Simulation summary

When a magnesium atom occupying an aluminum lattice site (next to 1 As and 3 P) in trigonal Ga3Al3P2As4 (P3m1) (substituted fraction x = 1/9) is calculated with PET-OMat-S (machine-learned potential), the substitution energy is 0.38 eV.